Simulation summary

According to r2SCAN+rVV10, (C$_2$H$_5$N$_4$)(NO$_3$) in Cc, monoclinic has a gap slope with pressure of -43.8 meV/GPa, a calculated gap slope with log volume of 0.76 eV, a calculated least direct gap slope with log volume of 0.51 eV and a hydrostatic bulk modulus of 17.3 GPa.